{"formula": "substrate-free ZrO2 film 6 cation layers thick, cut parallel to the (001) plane of the antipolar Pbca crystal", "case": "indexed on a 10.1 × 5.3 × 5.1 Å cell, bare, doped with 2 N for O and 1 O vacancy per 53 Å² cell, dopants in the second cation layer", "xc": "r2SCAN on r2SCAN+rVV10 geometries", "remark": "not checked against measurements; includes a lasting rearrangement of the host; includes a move of the O vacancy to the surface", "solution energy (taking up NH3 and giving off H2O) [eV per N]": 2.647, "change on doping in the vacuum-level step (face near the dopants minus far face) [eV]": 0.72}
{"formula": "unsupported 6-cation-layer HfO2 (101) slab cleaved from the tetragonal P42/nmc phase", "case": "indexed on a 3.6 × 3.6 × 5.2 Å cell, with 2 H2O taken up on each face, doped with 2 N for O and 1 O vacancy per 45 Å² cell, dopants in the middle layers", "xc": "LDA on r2SCAN+rVV10 geometries", "remark": "not checked against measurements", "solution energy (taking up NH3 and giving off H2O) [eV per N]": 2.507}